Simulation summary

Crystal; Space group; Case; Theory; Remark; E_form [eV]
monoclinic ordered CdS₀.₇₅Se₀.₂₅; Pm, no. 6; Vac_Cd[0] center (site 4 of 4), 32-atom cell, from the pure elements; SevenNet-0 (machine-learned potential); -; 3.11
tetragonal ordered Mg₀.₂₅Cd₀.₂₅Zn₀.₅O; P-42m, no. 111; Zn_Mg[0] center, 32-atom cell, from the pure elements; PET-OMat-S (machine-learned potential); -; 2.38
orthorhombic ordered Ga₀.₇₅Al₀.₂₅N; Pmm2, no. 25; Ga_Al[0] center, 32-atom cell, from the pure elements; HSE; -; 1.87
tetragonal HfPd₉Bi₂; P4/mmm, no. 123; Vac_Pd[0] center (site 2 of 4), 24-atom cell, from the pure elements; r²SCAN; -; 0.53
SrPd3Si; P4/nmm; neutral Sr vacancy, 40-atom cell, from the pure elements; LDA; doubtful: it includes the strain energy of another functional's geometry; 5.17
Cs2SnHgBr6; Fm-3m; neutral Cs vacancy, 40-atom cell, from the pure elements; r²SCAN; doubtful; 3.97
monoclinic Hg₇Se₃Te₄; Cm, no. 8; Vac_Hg[0] center (site 4 of 7), 42-atom cell, from the pure elements; r²SCAN; -; 1.54
monoclinic FeMn₂S₄; Cm, no. 8; Vac_Fe[0] center, 28-atom cell, from the pure elements; HSE; doubtful: it includes the strain energy of another functional's geometry; 1.80
rhombohedral V₂CGe; R3m, no. 160; Va_V[0] center (site 1 of 2), 28-atom cell, from the pure elements; r2SCAN+rVV10; doubtful: it includes the strain energy of another functional's geometry; 2.87
monoclinic ordered Cd₀.₂Zn₀.₈Se₀.₈Te₀.₂; Cm, no. 8; Liᵢ[0] center, 30-atom cell, from the pure elements; SevenNet-l3i5 (machine-learned potential); -; -0.98
tetragonal Sr₄ZnIn; P4/mmm, no. 123; Vac_Sr[0] center (4-fold site), 24-atom cell, from the pure elements; PET-OMAD-S (machine-learned potential); doubtful: a label or description may not fit the structure that was computed; 1.25
YRhPt2; P4/mmm; neutral Pt vacancy, 32-atom cell, from the pure elements; GGA-PBEsol; -; 2.15
rhombohedral ordered In₀.₁₂₅Ga₀.₃₇₅Al₀.₅P; R3m, no. 160; Ga_Al[0] center (site 1 of 4), 48-atom cell, from the pure elements; HSE; doubtful: it includes the strain energy of another functional's geometry; 0.46
tetragonal ordered Rb₀.₅Li₀.₅Cl; P4/nmm, no. 129; Liᵢ[0] center, 32-atom cell, from the pure elements; HSE; doubtful: it includes the strain energy of another functional's geometry; 2.09
hexagonal Rh₃Co; P6₃/mmc, no. 194; Vac_Rh[0] center, 24-atom cell, Co-rich; PET-OMat-S (machine-learned potential); -; 1.75
Hf3GeO8; P2/m; neutral Hf vacancy (site 1 of 2), 24-atom cell, from the pure elements; MS-PBEl; doubtful: it includes the strain energy of another functional's geometry; 15.76
orthorhombic Sc₅Pd₂As; Fmmm, no. 69; Vac_As[0] center, 32-atom cell, from the pure elements; GGA-PBEsol; -; 4.04
monoclinic BaZrWN₄; P2₁/m, no. 11; Vac_N[0] center (site 2 of 3), 28-atom cell, from the pure elements; HSE; -; 3.25
tetragonal Ti₃Ir₄In; P4/mmm, no. 123; Vac_Ti[0] center (site 3 of 3), 32-atom cell, from the pure elements; GGA-PBEsol; -; 3.43
orthorhombic V₃RuRh₄; Amm2, no. 38; Va_V[0] center (site 1 of 3), 32-atom cell, from the pure elements; r2SCAN+rVV10; doubtful: the cells may be in different spin or electronic states, so their differences needn't come from the stated change; 2.51
Ca3LaZn8; P3; neutral Zn vacancy (site 3 of 4), 36-atom cell, from the pure elements; HSE; doubtful: it includes the strain energy of another functional's geometry; 0.98
rhombohedral Li₂AgBiCl₆; R3, no. 146; Liᵢ[0] center, 30-atom cell, from the pure elements; HSE; -; -1.00
rhombohedral InAl₂P₃; R3, no. 146; Vac_P[0] center (site 4 of 4), 48-atom cell, from the pure elements; HSE; doubtful: it includes the strain energy of another functional's geometry; 4.38
HC2N3; Cmc21; neutral N interstitial, 48-atom cell, from the pure elements; r2SCAN+D3(BJ)-ATM; -; 7.25